First-principles data

La-Ir-Co-Ni compound La$_{18}$Ir$_{3}$CoNi$_{2}$ in P-1, triclinic, P = 6 GPa | r²SCAN | density: 8.181 g/cm³ | mean nearest-neighbor separation: 2.705 Å | min. Ni–1NN distance: 2.698 Å | longest Ni–neighbour distance in the first coordination sphere: 2.956 Å | relative volume variation: -20.42 %
TaZr$_{2}$Ru$_{4}$Ge$_{2}$Si$_{2}$ in Immm, orthorhombic | r²SCAN | density: 9.338 g/cm³ | mean nearest-neighbor separation: 2.519 Å | unit-cell parameter a: 3.846 Å | b-axis length: 6.751 Å | unit-cell edge length c: 13.27 Å | mean distance d$_{avg}$ of the 6 nearest atoms from the Ta site: 2.766 Å
Cu5Pt3 in P4/mmm | PBEsol | density: 14.59 g/cm³ | mean nearest-neighbor separation: 2.587 Å | unit-cell parameter a: 5.372 Å | unit-cell edge length c: 3.561 Å | mean distance d$_{avg}$ of the 12 nearest atoms from the Cu site: 2.627 Å
BeCu$_{2}$SiSe$_{4}$ in Pmm2, orthorhombic | r²SCAN | density: 5.024 g/cm³ | mean nearest-neighbor separation: 2.296 Å